{"compound": "NiSn4", "space_group": "I4/mmm", "system": "-2.4% biaxial strain in the (001) plane", "method": "r²SCAN", "DOS within ~0.2 eV of E_F [states/eV per atom]": 0.423, "mean biaxial stress (tension positive) [GPa]": -4.460}
{"compound": "ZnCdS2", "space_group": "I-42d", "method": "GGA-PBEsol", "remark": "without LO-TO splitting", "maximum zone-center phonon frequency (no LO-TO splitting) [cm⁻¹]": 318}